First-principles data

Formula & System & Method & Remark & ΔE$_{r}$ averaged over coverage from 0 to this value [eV] & Average ΔE of reaction over the coverage range from 4.0 per nm² to the present coverage [eV] \\
\hline
Rh(111) surface carrying 5.4 adsorbed chlorine atoms per nm², with no termination before adsorption & reaction 1/2 Cl2(g) → Cl(surface), surface unit cell of 0.75 nm² & r²SCAN+rVV10 & this method missed its lab check; r2SCAN+rVV10's magnetism here may be an artefact & -2.39 & -2.26 \\